Computed values

Task: estimate the DFT-r2SCAN result for orthorhombic Co$_6$B (space group Cmcm).
Answer: net moment 1.38 μB/atom

Q: What does r²SCAN+U give for Li3Mn(CO3)2(O2) (space group P-1)?
A: The net moment is 0.00 μB/atom.

Task: estimate the DFT-r2SCAN result for monoclinic Sc$_2$WCoOs$_4$B$_2$ (space group P2/m).
Answer: net moment 0.00 μB/atom

Q: What does r²SCAN+rVV10 give for triclinic ScCrTaO$_7$ (space group P1)?
A: The net moment is 0.00 μB/atom.

Task: estimate the r²SCAN+U result for triclinic Zn$_3$FeO$_4$ (space group P1).
Answer: net moment 0.00 μB/atom

Q: What does DFT-r2SCAN give for triclinic InMo$_3$N$_5$ (space group P$\bar{1}$)?
A: The net moment is 0.00 μB/atom.

Task: estimate the DFT-r2SCAN result for Fe2RuPd (space group Fm-3m).
Answer: net moment 0.00 μB/atom

Task: estimate the DFT-PBEsol result for tetragonal Co$_2$NbSn (space group I4/mmm) (remark: the magnetic order is undecided).
Answer: net moment 0.00 μB/atom
When Co2NbSn (L2_1, Fm-3m) is measured, the saturation moment per atom is 0.13 μB.